Simulation summary

Q: What does ωB97M-V//ωB97X-D3(BJ) give for gaseous LaFCl2 (name: dichlorofluorolanthanum)?
A: The lanthanum 6s content of the orbital containing the added electron in the relaxed negative ion is 46 %, the lanthanum 5d content of the orbital containing the added electron in the relaxed negative ion is 35 %, the excess-electron orbital weight outside the occupied free-atom shells (relaxed anion) is 18 % and the r_rms (added-electron orbital, anion at its optimized geometry) is 2.5 Å.